Computed values

Crystal	Symmetry	Case	Method	Remark	Surface formation energy [J m⁻²]	experimental value
(11-20) Al4InP5 surface	R3m, rhombohedral	7.8 Å thick film	PET-OMAD-S+D3(BJ) (machine-learned potential)	-	1.18	-
(11-20) BiNaS2 surface	R-3m, rhombohedral	8.0 Å thick film	LAK	doubtful: it includes the strain energy of another functional's geometry	0.38	-
(110) body-centered cubic Nb surface	-	18.5 Å thick film	MACE-MPA-0 (machine-learned potential)	-	2.05	Nb (Im-3m): mean surface energy = 2.1 J/m² (high temperature, near melting point)
beta-TaNO	P21/c	(001) surface, 10.3 Å film	SevenNet-0+D3(BJ) (machine-learned potential)	-	1.96	-